First-principles data

rhombohedral GaAlO$_{3}$ (#161), +1% [0001] uniaxial strain, lateral dimensions fixed by PBEsol => electron band mass 0.33 m_0
TeMoO6 (P4/mbm) by revTPSS => theoretical minimum direct band gap 0.394 eV
cubic Zn$_{3}$Na$_{2}$Te$_{4}$ (#215) by PET-OMAD-S (machine-learned potential) => E$_{f}$ -0.41 eV atom⁻¹
rock-salt ZrN (#225) by LDA => DOS at E$_{F}$ 0.328 states/eV per atom, average v$_{F}$ 10.42 10⁵ m/s